DFT results

A Cu_Pt center in K2 Pt1 S2 [C2/m, #12] (substitution level 1/7) was studied in HSEsol, where its computed gap between filled and empty levels equals 1.622 eV, its net spin moment of the cell equals 1 μB and its largest spin moment on one atom equals 0.402 μB.

Within PBE0, a neutral V_Te center (site 6 of 6) in Mo1 Se1 Te3 W1 [Cm, #8] (cell size N_atoms = 24) is found to have a computed gap between filled and empty levels of 0.000 eV.

Within HSEsol, a neutral V_N center (site 6 of 8) in Ge1 N8 Si5 [Pm, #6] (cell size N_atoms = 28) is found to have a computed gap between filled and empty levels of 0.000 eV.

Within PBE0@PBE, a neutral V_Sb center in rosiaite-type SrSb₂O₆ (cell size N_atoms = 27) is found to have a computed gap between filled and empty levels of 2.336 eV, a net spin moment of the cell of 5 μB and a largest spin moment on one atom of 0.414 μB.

Within PBE+D3(BJ), Ge substituting for Ga (site 2 of 2) in In3GaTeSe3 [P3m1] (25% Ge) is found to have a computed gap between filled and empty levels of 0.000 eV.

Within DFT (PBEsol), a neutral Ge vacancy (site 3 of 4) in SiGe [Cm] (under -2% of biaxial strain in the (11-20) plane ({110} on the underlying cubic axes), 32-atom cell) is found to have a computed gap between filled and empty levels of 0.000 eV.

Within rev-vdW-DF2, a Bi_Mo center (next to 6 Se) in Mo1 Se1 Te1 [P6̄m2, #187] (substitution level 1/8) is found to have a computed gap between filled and empty levels of 0.000 eV.

Within AM05, C3 Ga4 [R3̄m, #166] is found to have a computed gap between filled and empty levels of 0.170 eV.

A Pb_In center in Ga1 In1 S3 [R3c, #161] (substitution level 1/6) was studied in DFT (PBE), where its computed gap between filled and empty levels equals 0.000 eV.

A C_N center (next to 1 Ge) in Ge1 Mg1 N2 [R3m, #160] (substitution level 1/32) was studied in PBE+D3(BJ) (remark: doubtful: the moment doesn't fit the electron count, so bands are partly filled on this k-mesh), where its computed gap between filled and empty levels equals 0.000 eV.

Cl substituting for Se in Sn2SeTe [R-3m] (1 in 7) was studied in DFT (PBE), where its computed gap between filled and empty levels equals 0.000 eV.

Within SCAN, B6 Ca1 [Pm3̄m, #221] is found to have a computed gap between filled and empty levels of 0.015 eV.